Computed values

zinc-blende BAs, point defect N_i / DD-RSH-CAM / nearest-neighbor N-B distance (charge state +1) 1.37 Å / nearest-neighbor N-B distance (charge state 0) 1.39 Å / nearest-neighbor N-B distance (charge state -1) 1.38 Å